Calculated properties

crystal; symmetry; method; result
Ba₂Eu₂OSb₂; I4/mmm, No. 139; r2SCAN+rVV10; "bare plasma frequency ωpl 0.56 eV; Fermi velocity vF (rms) 2.32 ×10⁵ m/s; ρλ 486 ×10⁻¹⁶ Ω m²; ħω_p,min 0.38 eV; max. plasma freq. 0.63 eV; ρλ product along the best axis 433 ×10⁻¹⁶ Ω m²"
Ag₂Ba₄Pt; C2/m, No. 12; r2SCAN; "EFG tensor eigenvalue Vzz for Ag 7.00 ×10²¹ V/m²; asymmetry parameter η of the Ag EFG tensor 0.36"